Computed values

optB88-vdW gives a sheet of MoTiSe3Te (remark: doubtful: it includes the strain energy of another functional's geometry) a ΔEf of -0.58 eV/atom.
PET-OMat-S (machine-learned potential) gives TiPtS2Se2 in P2/m (remark: doubtful: it includes the strain energy of another functional's geometry) a ΔEf of -0.71 eV/atom.
r2SCAN+D3(BJ) gives BiSbTe3 in C2/m (remark: doubtful: it includes the strain energy of another functional's geometry) a ΔEf of -0.12 eV/atom.
RPBE gives Ru5GeSi2 in P2/m (remark: doubtful: it includes the strain energy of another functional's geometry) a ΔEf of -0.31 eV/atom.
SevenNet-l3i5 (machine-learned potential) predicts that Y2O3 in P4_2/mcm has a ΔEf of -3.22 eV/atom. In experiments on Y2O3 (Ia-3), the formation enthalpy is -1905.3 kJ/mol (298 K).
revPBE gives SnInLu in Imma a ΔEf of -0.14 eV/atom.
DFT (PBEsol) gives NbVN in P3m1 a ΔEf of -0.95 eV/atom.
MACE-MPA-0 (machine-learned potential) predicts that TiHfGe2Si2 in F222 has a ΔEf of -0.43 eV/atom.
SCAN predicts that NaAu5 in P6/mmm has a ΔEf of -0.24 eV/atom.
DFT (PBEsol) gives NbZr3Hf2N6 in P3m1 a ΔEf of -1.77 eV/atom.
PET-OMAD-S (machine-learned potential) predicts that Ta3C2 in R3m has a ΔEf of -0.60 eV/atom.
DFT (PBEsol) predicts that Hf2NbCN2 in Immm has a ΔEf of -1.51 eV/atom.
DFT (PBE) gives NiCoLi2O4 in Imma (started as Imma (form 1)) (remark: doubtful: it includes the strain energy of another functional's geometry) a ΔEf of -1.35 eV/atom.
DFT (PBE) gives Ta2GaC MAX phase in P63/mmc a ΔEf of -0.55 eV/atom.
LAK gives SnWTe4 in P3m1 (remark: doubtful: it includes the strain energy of another functional's geometry) a ΔEf of 0.28 eV/atom.
DFT (PBEsol) predicts that Mn3Cu3CdAl5 in P4mm has a ΔEf of -0.17 eV/atom.